DFT results

stannite Cu2HgSiTe4 (I-42m), (100) surface, 9.1 Å film
functional: HSE06
calculated min. direct gap: 0.519 eV

monoclinic La3NOS2 (C2/m), substitutional Se on the S site (Se_{S}) (6-fold site), substitution level 1/8
functional: vdW-DF3-opt2
remark: doubtful: it includes the strain energy of another functional's geometry
substitution energy: 0.4 eV

rhombohedral Ba2NiCu intermetallic (R3m), (11-20) face, d_slab = 8.6 Å
functional: HSE06
density of electronic states g(E) within roughly 0.2 eV on either side of the Fermi level: 0.661 states/eV per atom

trigonal Zn2HgS2Se (P3m1), neutral Zn-on-Hg antisite defect (Zn_{Hg}) (next to 1 S and 3 Se), 36-atom simulation cell, with respect to the elemental phases
functional: r2SCAN
defect formation enthalpy ΔH_f: -1.6 eV

trigonal barium lead sulfide (BaPb2S3) (P-3m1), substitutional P on the S site (P_{S}) (next to 3 Ba and 3 Pb), doped with 8.33% phosphorus
functional: PBEsol
remark: doubtful: the moment doesn't fit the electron count, so bands are partly filled on this k-mesh
total spin magnetic moment of the cell: 0.662 Bohr magnetons
maximum local spin moment: 0.139 Bohr magnetons

CrMnAl2 intermetallic, slab model of the (110) surface, roughly 10 Å in thickness, outermost Al sites occupied by In
functional: r2SCAN
remark: doubtful
density of electronic states g(E) within roughly 0.2 eV on either side of the Fermi level: 0.410 states/eV per atom
spin polarization ratio near the Fermi energy: 24.90 %
maximum local spin moment: 2.515 Bohr magnetons

hexagonal ScPd2Ga intermetallic (P6_3/mmc), (10-10) face, d_slab = 11.1 Å
functional: mBEEF
E_vac − E_F: 3.8 eV

trigonal lithium rhodium sulfide (LiRhS2) (P-3m1)
functional: MACE-MPA-0 (machine-learned potential)
elastic stiffness coefficient c44: 27.31 GPa
Poisson's ratio ν_H in the Hill approximation: 0.281
isotropic aggregate V_P: 5.176 km/s
transverse elastic wave velocity in the polycrystal: 2.854 km/s
θ_D from elastic constants: 374.5 K

hexagonal Mg2FeGa3 intermetallic (P6_3/mmc)
functional: r2SCAN
net spin moment: 0.3 μB/atom

tetragonal TaNb2Al intermetallic (P4/mmm), (110) face, d_slab = 7.2 Å
functional: PBEsol
E_vac − E_F: 4.8 eV

trigonal HfSTe (P-3m1), substitutional I on the Te site (I_{Te}), substitution level 1/8
functional: PET-OMAD-S (machine-learned potential)
remark: doubtful: it includes the strain energy of another functional's geometry
substitution energy: -0.3 eV

trigonal palladium zinc fluoride (PdZn2F6) (P-31m), neutral H in an interstitial position (H_{i}), supercell of 27 atoms
functional: r2SCAN
maximum host-atom displacement Δr_max: 0.444 Å